a mean-field microkinetic model on RPBE//rev-vdW-DF2 (worse than guessing on published processes) gives thermal ALD of RuSi on Ru/Si-terminated CsCl-type RuSi(110) from Ru(EtCp)2, then SiH4, then H2 (doses: 10 Pa for 2 s then 100 Pa for 10 s then 100 Pa for 10 s, with 5 s purges) (remark: this model missed its lab check; growth from the precursor alone may be false; the model has no sink for the precursor's carbon, so any that stays limits growth; no growth of RuSi; that may be false, as this functional puts deposition too far uphill) a net GPC (Ru, 100 °C) of 0.00 atoms/nm², a net GPC (Si, 100 °C) of 0.00 atoms/nm², a net GPC (Ru, 200 °C) of 0.00 atoms/nm², a net GPC (Si, 200 °C) of 0.00 atoms/nm², a net GPC (Ru, 300 °C) of 0.00 atoms/nm² and a net GPC (Si, 300 °C) of 0.00 atoms/nm².
a mean-field microkinetic model on RPBE//rev-vdW-DF2 (worse than guessing on published processes) predicts that plasma-free ALD of ruthenium on (101̄5)-oriented ruthenium (first pulse Ru(C₆H₆)(chd), second pulse O₂) (doses: 10 Pa for 2 s then 100 Pa for 10 s, with 5 s purges, chd: 1,3-cyclohexadiene) (remark: this model missed its lab check; every site acts as a step edge in the model; the precursor already loosens a ligand as it lands; the model has no sink for the precursor's carbon, so any that stays limits growth; saturation is unsure, as dense layers rebuild the surface; no growth of Ru, with solid RuO2 favoured; that may be false, as this functional puts deposition too far uphill) has a net GPC (Ru, 100 °C) of 0.00 atoms/nm².